First-principles data

When the reaction Hf(NMe2)4 → HfC8H24N4(H)* (in which the surface's O-H bond parts, with what it took from the surface in brackets; Hf(NMe2)4 = tetrakis(dimethylamido)hafnium) at a full inhibitor layer of benzotriazole (bound by benzotriazole + OH* → C6H4N3* + H2O; 4.2 per nm²) on OH-terminated amorphous HfO$_2$ (6.7 OH nm⁻²) (1.19 nm² cell) is calculated with HSE06-D3(BJ)//r2SCAN+rVV10 (remark: not checked against measurements; a product has no bond to the surface, and might desorb; includes a rearrangement of the surface; one patch of a glass that a learned potential made; other bonds change too; the inhibitors move aside, over an unknown barrier), the ΔE, separated reactants → adsorbed products is -0.99 eV.
We ran transition-state theory on rev-vdW-DF2//r2SCAN+rVV10 on the reaction [C5H7O2]* + Mo(C6H6)2 → [C5H7O2]Mo(C6H6)* + C6H6 at a full inhibitor layer of acetylacetone (enol) (bound by Hacac → C5H7O2* + ½ H2; 2.7 per nm²) on clean W(110) (1.48 nm² cell, gas at 10 Pa) (remark: not checked against measurements; from a constrained structure, not a true saddle; with estimated vibrations) and found that its base-10 logarithm of the unimolecular rate constant from the adsorbed state in s⁻¹ at 250 °C is -6.8.
When the reaction Ru(tmm)(CO)3 → Ru(tmm)(CO)2* + CO* (Ru(tmm)(CO)3 = tricarbonyl(trimethylenemethane)ruthenium) at a full inhibitor layer of phenylphosphonic acid (bound by PhPO3H2 → PC6H6O3* + ½ H2; 4.5 per nm²), less one molecule per cell, on bare TiN(100) (1.78 nm² cell) is calculated with rev-vdW-DF2//r2SCAN+rVV10 (remark: not checked against measurements), the ΔE, separated reactants → adsorbed products is 0.28 eV.
We ran optB88-vdW//r2SCAN+rVV10 on the reaction Ru(tmm)(CO)3 → C7H5O3Ru* + H* (by C-H scission; Ru(tmm)(CO)3 = tricarbonyl(trimethylenemethane)ruthenium) at a full inhibitor layer of (tert-butyl)(dimethylamino)dimethylsilane (bound by SiMe2(tBu)(NMe2) → SiC8H20N* + ½ H2; 1.9 per nm²) on clean Ru(0001) (1.57 nm² cell) (remark: not checked against measurements; an unconfirmed saddle; the inhibitors move aside, over an unknown barrier) and found that its energy of the transition state with respect to the separated reactants is 1.01 eV, its reaction barrier from the adsorbed state is 1.80 eV and its ΔE$_{TS}$, inhibited minus uninhibited surface, each at its best site is 3.73 eV.
We ran transition-state theory on r2SCAN+rVV10 on the reaction O-H* + Cu(dmap)2 → O-Cu(dmap)* + Hdmap (Cu(dmap)2 = bis(1-dimethylamino-2-propoxo)copper) on OH-terminated amorphous SiO$_2$ (4.1 OH nm⁻²) (1.45 nm² cell, gas at 10 Pa) (remark: this method missed its lab check on sticking probabilities; no saddle was found; one patch of a glass that a learned potential made; the slab has a lower form) and found that its log₁₀ of the net reaction rate per surface site (s⁻¹) at 150 °C, side reactions ignored is 2.5, its log₁₀ of the net reaction rate per surface site (s⁻¹) at 250 °C, side reactions ignored is 4.1, its log₁₀ of the net reaction rate per surface site (s⁻¹) at 350 °C, side reactions ignored is 4.1 and its log₁₀ of the net reaction rate per surface site (s⁻¹) at 450 °C, side reactions ignored is 4.1.
When the reaction Ru(EtCp)2 → C14H17Ru* + H* (by C-H scission; Ru(EtCp)2 = bis(ethylcyclopentadienyl)ruthenium) at a full inhibitor layer of thiophene (bound by thiophene → C4H3S* + ½ H2; 4.7 per nm²), less one molecule per cell, on clean Cu(111) (1.48 nm² cell) is calculated with r2SCAN+rVV10, the partial charge of the reacting Cu atom at the transition state from Bader analysis is 0.17 e, the partial charge of the reacting C atom at the transition state from Bader analysis is -0.19 e and the partial charge of the reacting H atom at the transition state from Bader analysis is -0.12 e.